Calculated properties

Task: estimate the HISS result for Nb₂Mn₃Pd (#194).
Answer: D(E) averaged from about 0.4 eV below to about 0.4 eV above EF 0.685 states/eV per atom